Calculated properties

r2SCAN run on CaAcAsH2 [Cmcm] finished: barycentre of the filled part of the As 4p band referenced to the valence band edge E_v = -1.91 eV, per-atom electron population of the occupied H(1s) states = 1.2, barycentre of the filled part of the H 1s band referenced to the valence band edge E_v = -4.18 eV
r2SCAN+rVV10 run on wurtzite indium arsenide finished: barycentre of the filled part of the As 4p band referenced to the valence band edge E_v = -2.61 eV
r2SCAN+rVV10 run on Sr3LaBi3 [P213] finished: barycentre of the filled part of the Bi 6p band referenced to the valence band edge E_v = -1.55 eV
r2SCAN+rVV10 run on La4Se5S [Immm] finished: barycentre of the filled part of the S 3p band referenced to the valence band edge E_v = -2.29 eV
r2SCAN+rVV10 run on Rb2Li2PuSe4 [C2/m] finished: barycentre of the filled part of the Se 4p band referenced to the valence band edge E_v = -1.45 eV
r2SCAN+rVV10 run on Ba2ThS4 [Pbam] finished: barycentre of the filled part of the S 3p band referenced to the valence band edge E_v = -1.17 eV
r2SCAN+rVV10 run on ThPoSe [Pnma] finished: barycentre of the filled part of the Se 4p band referenced to the valence band edge E_v = -3.51 eV
r2SCAN+rVV10 run on Rb2TiBr5Cl [I4mm] finished: barycentre of the filled part of the Cl 3p band referenced to the valence band edge E_v = -2.32 eV
r2SCAN+rVV10 run on BaErCuSe3 [Cmcm] finished: barycentre of the filled part of the Se 4p band referenced to the valence band edge E_v = -2.82 eV
r2SCAN+rVV10 run on Cs2SbBr6Cl [Fm-3m] finished: barycentre of the filled part of the Br 4p band referenced to the valence band edge E_v = -2.26 eV, per-atom electron population of the occupied Cl(3p) states = 5.5, barycentre of the filled part of the Cl 3p band referenced to the valence band edge E_v = -1.22 eV
r2SCAN+rVV10 run on Na2MnSnS4 [C2] finished: barycentre of the filled part of the S 3p band referenced to the valence band edge E_v = -2.53 eV
r2SCAN+rVV10 run on RbNdTe2 [R-3m] finished: barycentre of the filled part of the Te 5p band referenced to the valence band edge E_v = -1.49 eV